Computed values

At the vdW-DF2 level, the (001) surface of SrV2O6 in C2/c (8.4 Å film) shows a theoretical electronic band gap of 2.70 eV.
According to HSE06+D3, a sheet of HfTiS2Se2 in C2/m (4 layers) has a theoretical electronic band gap of 0.70 eV.
At the r2SCAN meta-GGA level, the (100) face of YRh2Zn2 in P4/mbm, tetragonal (7.2 Å film) shows a theoretical electronic band gap of 0.00 eV.
According to HSE06 hybrid DFT, the (010) face of AuGaTe3 in P-1, triclinic (19.2 Å film) has a theoretical electronic band gap of 0.35 eV.
At the MS-PBEl level, BaNiGe in Pnma, orthorhombic shows a theoretical electronic band gap of 0.00 eV.
At the HSE12s level, Ga4Al2PSb2As3 in P1, triclinic shows a theoretical electronic band gap of 1.30 eV.
According to DD-r²SCANH, Ti3Br5Cl in Cm, monoclinic has a theoretical electronic band gap of 1.14 eV.
At the PBEsol+DMFT level, the (100) face of LaPtPdGa2 in P4/nmm, tetragonal (4.3 Å film) shows a theoretical electronic band gap of 0.00 eV.
According to HSEsol, the (11-20) surface of AlSiCN in P3m1 (7.7 Å film) has a theoretical electronic band gap of 2.85 eV.
According to HSEsol, the (11-20) face of In3Al2N4As in R3m, rhombohedral (5.3 Å film) has a theoretical electronic band gap of 0.95 eV.
According to DFT-LDA, the (10-10) surface of ZrNi3Ge2 in P63/mmc (3.4 Å film) has a theoretical electronic band gap of 0.00 eV.
At the HISS+SOC level, the (110) face of Rb3CoH6 in Fm-3m, cubic (6.0 Å film) shows a theoretical electronic band gap of 3.42 eV.
As measured, bulk GaAs0.5Sb0.5 (alloy, F-43m) has a band gap of 0.81 eV. According to r²SCAN+SOC, the (001) surface of Ga2AsSb in P21 (10.9 Å film) has a theoretical electronic band gap of 0.00 eV.
According to HSE06 hybrid DFT, the (11-20) face of InSn2Te3 in P-3m1, trigonal (8.8 Å film) has a theoretical electronic band gap of 0.47 eV.
As measured, ZnSe0.5Te0.5 (alloy, F-43m) has a band gap of 2.3 eV. At the HSE06 hybrid DFT level, Zn2TeSe in P4mm shows a theoretical electronic band gap of 1.91 eV.
At the HSE06+D3(BJ) level, Mg2Ga2S5 in C2/m, monoclinic shows a theoretical electronic band gap of 2.47 eV.